Task: estimate the LAK on r²SCAN geometries result for an O atom (bonded to 2 Ga and 1 Zn; 2.20 Å from the defect) at an O vacancy with one H 4.1 Å away (charge -1; as H on metal; the missing O was bonded to 2 Ga and 1 Zn; the metals nearest to the vacant site are Zn at 1.3 Å, Ga at 1.4 Å, Ga at 2.5 Å, Ga at 3.3 Å and Ga at 3.7 Å) in a-Ga-Zn-O (cation ratio Ga:Zn = 2:1) (remark: such values missed their lab check; a learned potential made the glass; metals trap two of the electrons; includes a lasting rearrangement of the glass).
Answer: ¹⁷O QCC (C_Q) 4.27 MHz

Q: What does rev-vdW-DF2 give for SiHCl2 adsorbed on Si-terminated MnP-type RhSi(011) (axes b < a < c) precovered with 4.4 CH2CHCH2 per nm² (1.58 nm² cell) (remark: the layer rearranges into a higher form than its reference, and a lower one may exist)?
A: The smallest bond length between Si of the adsorbate and Rh of the surface is 2.31 Å, the smallest bond length between H of the adsorbate and Rh of the surface is 1.75 Å, the max. Cl-Si bond length (adsorbate) is 2.15 Å and the Si-H bond length of the adsorbed species is 1.69 Å.

Q: What does optB88-vdW on rev-vdW-DF2 geometries give for an ordered monolayer of the alkene C6H12 (Si-H* + R-CH=CH2 → Si-CH2CH2R*, R = butyl) on H/Si(110) (1 ML, on-top sites) (4.79 molecules per nm², 2 per cell) (remark: this kind of calculation missed its lab check; such changes were mostly too negative)?
A: The ΔWF upon coating (vacuum-level offset, band bending not included) is -0.69 eV.

Q: What does PBEsol on HSE06 geometries give for a substitutional carbon impurity at the aluminum site neighboring a substitutional carbon impurity at the aluminum site in alpha-Al2O3 in R-3c, no. 167 (charge +3, spin 1/2, about C1 symmetry, nucleus: C with 3 O at 1.26 to 1.31 Å, part of the defect, 2.83 Å from the atom with the most spin)?
A: The isotropic HFCC for ¹³C is -0.32 MHz, the dipolar ¹³C hyperfine coupling constant T (A∥ = a_iso + 2T) is 0.57 MHz and the site spin magnetisation (Voronoi-cell integration) is 0.000 electrons.

Task: estimate the HSE06 result for a substitutional boron impurity at the silicon site neighboring a substitutional sulfur impurity at the oxygen site in alpha-quartz SiO2 in P3_221, no. 154 (charge +2, spin 1/2, about C1 symmetry, nucleus: O with 2 Si at 1.60 to 1.65 Å, 2.97 Å from the atom with the most spin).
Answer: site-projected net spin of p character (PAW sphere) 0.008 electrons

Task: estimate the DD-PBE0 on HSE06 geometries result for a substitutional calcium impurity at the gallium site neighboring the lithium interstitial in GaN (charge +1, spin 1/2, about Cs symmetry, nucleus: Ga with 4 N at 1.93 to 1.95 Å, 3.27 Å from the atom with the most spin) (remark: the isotropic part lacks core polarization).
Answer: ⁶⁹Ga isotropic hyperfine coupling -10.3 MHz and axial hyperfine coupling constant b of ⁶⁹Ga (with A∥ = a + 2b) 0.54 MHz

Q: What does HSE06 give for a substitutional gallium impurity at the zirconium site neighboring a substitutional lanthanum impurity at the zirconium site in monoclinic ZrO2 (charge -1, spin 1/2, about C1 symmetry, nucleus: Ga with 5 O at 1.91 to 2.05 Å, part of the defect, 2.89 Å from the atom with the most spin) (remark: this charge is never the stable one; the isotropic part lacks core polarization)?
A: The ⁶⁹Ga isotropic hyperfine coupling is -39.9 MHz and the axial hyperfine coupling constant b of ⁶⁹Ga (with A∥ = a + 2b) is 0.47 MHz.

Q: What does r²SCAN give for a substitutional nickel impurity at the aluminum site in rhombohedral LaAlO3 in R-3c, no. 167 (in its lowest form at each charge) (remark: rough, as the host's stress is far from linear; not checked against measurements)?
A: The ΔV_rel (q = -1, E_F = E_V) is 7.0 Å^3 and the V_rel (q = -1, E_F = CBM) is 8.0 Å^3.

Task: estimate the r²SCAN with semicore states result for a Ga atom (bonded to 4 O at 1.80 to 1.86 Å) in a-Ga-Zn-O (cation ratio Ga:Zn = 1:1) (defect-free, quenched sample 6) (remark: such values missed their lab check; a learned potential made the glass).
Answer: ⁷¹Ga NMR quadrupolar coupling parameter C_Q -11.2 MHz

Q: What does optB88-vdW//rev-vdW-DF2 give for the surface reaction CH3CHCH2_ads → CH3CHCH_ads + H_ads on Ti5Si3(0001), Si/Ti termination (remark: not checked against measurements; the program warned about an electronic state)?
A: The reaction energy at infinite separation of the adsorbed species is -1.07 eV.

Task: estimate the B3LYP-D4/C-PCM with 12 explicit outer waters result for [Ga(C6H6NO6)(H2O)2] in water (octahedral, singlet, ligand bound by 1 amine N and 3 carboxyl O; ligand, in any protonation state: nitrilotriacetate).
Answer: d_av(Ga–O_carboxyl) 1.977 Å, average Ga–N(amino) bond distance 2.142 Å, average gallium–water bond length 1.976 Å, n_HB donated to outer-shell waters 4 and number of hydrogen bonds accepted from outer-sphere water molecules 7

Q: What does harmonic transition-state theory on optB88-vdW//rev-vdW-DF2 give for the reaction Ni(CH2CHCH2)(Cp)* → Ni(CH2CHCH)(Cp)* + H* on Al/Ni-terminated NiAl(110) precovered with 2.1 CH3CH(CH2)CH3 per nm² (0.94 nm² cell) (remark: the same calculation in rev-vdW-DF2 missed its lab check on clean surfaces' barriers; may be too fast, as any rise to the separated fragments isn't counted)?
A: The log10 of the forward rate constant in s⁻¹ at 200 °C is 2.2, the log10 of the forward rate constant in s⁻¹ at 300 °C is 4.0, the log10 of the forward rate constant in s⁻¹ at 400 °C is 5.2 and the log10(s_r) at 300 °C, with s_r the reactive sticking coefficient without blocking by the layer is -5.7.

Task: estimate the r²SCAN result for vacancy-mediated migration of palladium in Mo2C in Pbcn, no. 60 (on Mo's site, paired with a vacancy of Mo, axes a < c < b) (remark: this method missed its lab check).
Answer: activation energy for diffusion with a frozen-in vacancy concentration 2.38 eV

Task: estimate the ωB97M-V/SMD//B3LYP-D4 result for the breaking of the silicon–silicon bond in SiH3-SiH3 (a molecular model of silicon) by the HF2⁻ ion in water (4 further explicit waters, etchant at 1 mol/L, associative path) (remark: this method missed its lab check).
Answer: ΔG‡(25 °C, largest rise from reactants or any earlier minimum) 97.0 kJ/mol, common logarithm of the transition-state theory (TST) rate per bond per second in 1 molar etchant at 25 °C -4.2 and log10 k_Eyring (second order, per bond, k in L mol⁻¹ s⁻¹, dilute limit, 25 °C) -4.2

Task: estimate the r²SCAN+rVV10 result for one Pb adatom on free-standing monolayer 1T-PtSe2 with one Pt vacancy (remark: not checked against measurements; the atom pulls one of the sheet's from its place; leaving the opening costs more).
Answer: permeation barrier through the sheet from the upper side, relative to the adsorption site where the atom lands 1.09 eV and E_b(bottom→top) through the sheet, referenced to the landing site 1.14 eV

Task: estimate the r²SCAN+rVV10 with PBEsol's Born charges and ε∞ result for rutile TiO2 with 3 B substituting for Ti and 1 B interstitial per 12 formula units (lowest arrangement found, stress-free, space group P1, the ideal rutile cell's axes a ≤ b, single domain at 0 K and fixed strain) (remark: this method missed its lab check; the rutile cell is partly reconstructed; the rutile cell can't hold a distortion that may lower it; the cell is polar, so this may be a frozen ferroelectric's response; undoped rutile TiO2 comes out much too soft).
Answer: effective dielectric constant along the a axis over a ±1 MV/cm field range 51.3, induced polarization along the a axis at 1 MV/cm for the stiffer field polarity 4.21 μC/cm2, energy storage density (ESD) at 1 MV/cm in the stiffer of the ±a directions 2.07 J/cm³, induced polarization along the a axis at 1 MV/cm for the softer field polarity 4.70 μC/cm2 and energy storage density at 1 MV/cm along the a axis, in the softer sense 2.40 J/cm³

Task: estimate the PBE0-D3(BJ)//ωB97X-D3(BJ) result for the gas-phase abstraction reaction between Cu(acac)2 and oxygen atoms producing Cu(CH3C(O)CHC(CH2)O)(acac) plus OH (acac: acetylacetonate) (remark: the same calculation in ωB97M-V missed its lab check on activation energies).
Answer: ΔH‡(298 K) relative to separated reactants on the doublet surface 81.4 kJ/mol

Task: estimate the r²SCAN result for a Zn atom (neighbours O at 1.96, 1.96, 2.07 and 2.08 Å; nearest metal Ga at 2.92 Å; 3.93 Å from the defect) at an O vacancy (charge +2; the missing O was bonded to 3 Ga; nearest metals Ga at 1.5 Å, Ga at 2.0 Å, Ga at 2.8 Å, Ga at 3.0 Å and Ga at 3.4 Å) in amorphous Ga-Zn oxide (Ga:Zn = 5:1) (remark: not checked against measurements; a learned potential made the glass; without the cell's charged background, about 0.2 eV higher per unit of positive charge; with the core hole its sign may differ).
Answer: initial-state Zn 1s binding energy relative to the average for zinc in the defect-free film -0.29 eV and initial-state zinc 1s core-electron binding energy minus that of the same atom without the defect -0.44 eV

Task: estimate the PBE0-D3(BJ)/SMD//B3LYP-D4 result for the aqueous Sn(OH)3-OSn(OH)3 + H3PO4 reaction (Sn–O cleavage, SnO2 cluster model) (3 further explicit waters, etchant at 1 mol/L, a path on which the metal first binds the new group) (remark: this method missed its lab check; the vibrations don't confirm a saddle; includes the metal's uptake of water; the metal may hold too few waters; forms with a further bridge, which can be much lower, were left out).
Answer: first transition-state free energy with respect to infinitely separated reactants (tin–oxygen bond formation and hydrogen transfer, 25 °C) -58.1 kJ/mol

Task: estimate the ωB97M(2) with measured sublimation enthalpies result for the reaction Cu(acac)2(g) + O3(g) → Cu(s) + Hacac(g) + CH3C(O)CHO(g) + CH2CO(g) + O2(g) (Hacac: acetylacetone (enol), acac: acetylacetonate) (remark: the same calculation in ωB97M-V missed its lab check).
Answer: change in enthalpy on reaction, ΔH, at 298 K -2.08 eV

Q: What does PBE0-D3(BJ)//ωB97X-D3(BJ) give for the product complex of the gas-phase abstraction ReF6 + SiCl3 → ReF5 + SiCl3F (triplet) (remark: not checked against measurements; strong spin-orbit coupling is left out)?
A: The relative enthalpy ΔH at 298 K (isolated reactants taken as zero) is -287.9 kJ/mol.

Q: What does transition-state theory on r²SCAN+rVV10 with PBEsol's prefactor give for In/Rh(110) (single adatom) (remark: this method missed its lab check on barriers; the slab's magnetism may be an artefact)?
A: The hopping rate per path in the second easiest direction at 25 °C is 9.1e-06 s⁻¹, the hopping rate per path in the second easiest direction at 100 °C is 0.030 s⁻¹, the hopping rate per path in the second easiest direction at 250 °C is 310 s⁻¹ and the hopping rate per path in the second easiest direction at 400 °C is 53000 s⁻¹.

Q: What does r²SCAN + harmonic transition-state theory give for argon interstitial migration in TaN in P-62m, no. 189 (on the way Ar takes a site of N and pushes that atom out, in the fastest direction, along [001]) (remark: not checked against measurements; the small cell strains the interstitial, raising its energy; the small cell strains the saddle, raising its energy; one saddle of the network is mostly a move of host atoms, with an assumed prefactor; a lower path may have been missed; most of the impurity would be trapped at vacancies, so a measured diffusivity would be lower)?
A: The log10 of the diffusion coefficient in m²/s at 100 °C is -50.3, the log10 of the diffusion coefficient in m²/s at 400 °C is -30.4, the log10 of the diffusion coefficient in m²/s at 800 °C is -21.1, the activation energy for diffusion from the Arrhenius slope at 400 °C is 3.32 eV and the log10 of the diffusion pre-exponential factor D_0 (m²/s) at 400 °C is -5.5.

Q: What does r²SCAN give for substitutional potassium on an titanium site in a-Ti38B25N37 (average over sites) (remark: a learned potential made the glass)?
A: The K Bader charge is 0.69 e, the Bader atomic volume of K is 14.3 Å^3, the K magnetic moment is 0 μB and the first-neighbour distance of the K atom is 2.40 Å.

Q: What does DLPNO-CCSD(T)/CBS//B3LYP-D4 plus ωB97M-V/SMD solvation give for the aqueous In(OH)2(H2O)-AsH2 + HF reaction (In–As cleavage, InAs cluster model) (no further explicit waters, etchant at 1 mol/L, a path on which the metal first binds the new group) (remark: this method missed its lab check; in ωB97M-V/SMD it lies below a neighboring minimum, so is no barrier from that side; includes the metal's uptake of water; the metal may hold too few waters)?
A: The ΔG(separated reactants → In-As cleavage TS3) at 25 °C is 26.7 kJ/mol.

Q: What does r²SCAN ΔSCF on r²SCAN+rVV10 geometries give for a surface Al atom (bonded to 3 N and F; 1.8 Å below the adsorbate-free surface's top heavy atom) beside reacted SiH2Cl2 (split into ClH2Si (on Al and F) and Cl (on Al)) on (0001)-oriented AlN with three-quarters of a monolayer of fluorine atoms, referenced to the topmost aluminum layer (coverage 1.00 per nm²) (remark: its lab check passed, but had no case like this; the slab has an unscreened polarization field; other products may be lower)?
A: The screening component of the substrate-referenced aluminum 2p3/2 binding-energy shift is 0.26 eV.

Task: estimate the r²SCAN+rVV10 result for the reaction W-O + H2 → W-H + H-O of one molecule with one W-O bond in amorphous WO3 (mean over 3 typical bonds) (remark: this method missed its lab check on reaction energies; a learned potential made the glass; its cells are open ones, with large voids; the search is unsure in glasses with a metal; reducing the cations instead may be far more favourable; at some sites the attacked bond doesn't fully break).
Answer: Δ_rE relative to the infinitely separated molecule and glass, negative if exoergic 0.77 eV

Task: estimate the optB88-vdW//rev-vdW-DF2 result for the elementary step SiH3CH3* ⟶ CH3* + SiH3* on Mo3Si(110) (Si termination) precovered with 3.0 CO/nm² (1.35 nm² cell) (remark: not checked against measurements).
Answer: reaction energy at infinite separation of the adsorbed species 0.14 eV

Task: estimate the rev-vdW-DF2//r²SCAN+rVV10 result for Mo(CO)6 adsorbed on hydroxylated bixbyite In2O3(111) with 3.4 × 10¹⁴ bridging OH per cm² (coverage 0.56 per nm², intact) (remark: not checked against measurements).
Answer: binding energy to the surface (negative if bound) -0.52 eV

Task: estimate the ωB97X-D3(BJ) result for the gas-phase abstraction Nb(CH3O)5 + CH3 → Nb(CH3O)4(HCHO) + CH4.
Answer: partial atomic charge (Hirshfeld) on Nb in product 1 1.00 e, r(C–H) for the bond formed in the second product 1.10 Å, Mayer bond order of the new C-H bond in the second product 1.00 and Hirshfeld charge on C in the second product -0.17 e

Task: estimate the HSE06 result for interstitial H in amorphous SnO2 (mean over sites) (remark: a learned potential made the glass; not checked against measurements; some of its traps are shallow in r2SCAN, and may ionise in a larger cell).
Answer: reaction energy ΔE for converting the hydride to OH beside two trapped electrons in the -1 charge state -1.30 eV

Q: What does r²SCAN+rVV10//rev-vdW-DF2 give for CoCl2 adsorbed on Si-terminated CoSi2(111) precovered with 5.4 CH3 per nm² (1.12 nm² cell) (remark: the same calculation in rev-vdW-DF2 missed its lab check on clean surfaces; the surface itself rearranges; the layer rearranges into a lower form than its reference)?
A: The ΔE_ads (negative for stable adsorption) is -3.33 eV and the ΔΔE_ads vs. clean surface (positive = weaker binding) is -0.34 eV.